compound	case	method	remark	In 1s binding energy shift in the initial-state approximation, relative to the In mean in the pristine film [eV]	initial-state ΔBE(In 1s) vs. the same atom without the defect [eV]
amorphous InGaZnO4 generated with a cooling rate of 270 K/ps	In atom (bonded to 6 O; 3.22 Å from the defect) at interstitial H (charge -1; as a hydroxyl; nearest metals In at 2.4 Å, In at 2.6 Å, Zn at 2.6 Å, Zn at 2.8 Å and Ga at 2.9 Å)	r2SCAN	not checked against measurements; a learned potential made the glass; it may ionize in a larger cell; metals trap two of the electrons, and in HSE06 such forms are almost never as stable as charge +1; includes a lasting rearrangement of the glass; without the cell's charged background, about 0.2 eV higher per unit of positive charge; with the core hole its sign may differ	0.09	0.16
amorphous 3:1:1 indium-gallium-zinc oxide	In atom (bonded to 6 O; 3.71 Å from the defect) at an O vacancy holding one H (charge +1; as H on metal; the missing O was bonded to 4 In; nearest metals In at 2.1 Å, In at 2.2 Å, In at 2.6 Å, In at 2.6 Å and In at 3.7 Å)	r2SCAN	not checked against measurements; a learned potential made the glass; without the cell's charged background, about 0.2 eV higher per unit of positive charge; with the core hole its sign may differ	0.13	-0.01